Simulation summary

compound  space group  case  theory  remark  IP [eV]
PdSeO$_3$  C2/m  two-dimensional structure, 2 layers thick  optB88-vdW  -  5.01
Cu2InAlTe4  I-4  (100) surface, 12.2 Å film  HISS+SOC  -  5.36
(010) ZnBeTe$_2$ surface  Pna2$_1$  16.5 Å slab  HSE06  -  5.70
(110) SnPb$_3$Se$_3$Te surface  P4mm  15.7 Å slab  WC  -  4.11
(110) HgAg$_2$GeSe$_2$Te$_2$ surface  Fmm2  6.1 Å slab  HSE06  doubtful: the cells may differ in a second way, such as a distortion that only some of them made, so their differences needn't come from the stated change  5.88
Na5InS4  P21/m  (100) surface, 13.4 Å film  HISS  -  5.13
(110) VLiSi$_2$O$_6$ pyroxene surface  -  12.5 Å slab  r2SCAN  -  4.86
Ba2SH2  P-3m1  (10-11) surface, 10.2 Å film  r2SCAN  -  3.13
(100) PbBa$_2$F$_6$ surface  Immm  4.3 Å slab  HSE06  -  7.03
AlBN2  P-4m2  (100) surface, 4.2 Å film  PBEsol  -  5.42
Na2Li2CaBi2  R-3m  (11-20) surface, 12.3 Å film  MS0  -  3.79
Sn$_3$GeSSe$_7$  Cm  two-dimensional structure, 2 layers thick  r2SCAN  doubtful  6.16